Computed values

| formula | symmetry | theory | calculated bandgap [eV] |
|---|---|---|---|
| AlSiP | R3m, #160 | RS-DDH | 1.7 |